Calculations on ZrVC2 (R-3m) (uniaxial strain ∥ [11-20]: -3.6%) with PW91 yield a volume of 10.7 Å^3/atom.

With PET-OMat-S (machine-learned potential), we obtain for germanium nitride (P31c) a volume of 12.8 Å^3/atom.